PBEsol predicts that Mg3S2Te2Zn (C2) has a V/N of 26 A^3/atom.

rSCAN gives K5PS (P4/mmm) a V/N of 32 A^3/atom.

WC gives CdPRb (P-6m2) a V/N of 29 A^3/atom.

mBEEF gives AlHfIrRu (F-43m) a V/N of 15 A^3/atom.

rigid-ion Morse (force field) gives thortveitite-type Ge2O7Sc2 a V/N of 13 A^3/atom.

PET-OMAD-S (machine-learned potential) gives AlAsHNa (P63mc) (uniaxially strained by +1% along [11-20]) a V/N of 19 A^3/atom.

HSE06 gives FeBe3 (P4/mmm) (-0.8% uniaxial strain along [110]) (remark: not the ground state; doubtful: it relaxed to a cell whose proportions differ from the given one's by over 8%) a V/N of 9 A^3/atom.

r2SCAN-L gives GaIrMgSr (R3m) a V/N of 24 A^3/atom.

PBEsol predicts that HfTiZr6 (Cmmm) has a V/N of 21 A^3/atom.

r2SCAN predicts that AgAl3 (Cmcm) has a V/N of 16 A^3/atom.

HSE06 predicts that Hg2MgSe5Zn2 (I-4m2) has a V/N of 26 A^3/atom.

PET-OMat-S (machine-learned potential) gives Y6Co4NiPd (I4/mmm) (-2.4% uniaxial strain along [100]) a V/N of 19 A^3/atom.